Simulation summary

BaSrBiInSeS4 [Cmc21] by r²SCAN+rVV10 -> ΔEf -1.47 eV per atom
rhombohedral LuHfN₂ (lutetium hafnium nitride) [#166] by DFT (PBEsol) -> ΔEf -1.96 eV per atom
Ni5Mo7O26 [P2] by r²SCANh -> ΔEf -1.89 eV per atom
2H-VTe2 [P63/mmc] by r²SCAN+rVV10 -> ΔEf -0.41 eV per atom
α-Ga₂O₃ by r²SCAN+rVV10 -> ΔEf -2.14 eV per atom [lab value: Ga2O3 (β, monoclinic, C2/m): formation enthalpy -1089.1 kJ/mol]
monoclinic RuIn₂₃As₇Te₂₄Se [#8] by r²SCAN+rVV10 -> ΔEf -0.36 eV per atom
tetragonal CrFeSn₄ intermetallic [#97] by r2SCAN meta-GGA -> ΔEf 0.13 eV per atom
Bi5Sc3O12 [I-43m] by r2SCAN meta-GGA -> ΔEf -2.15 eV per atom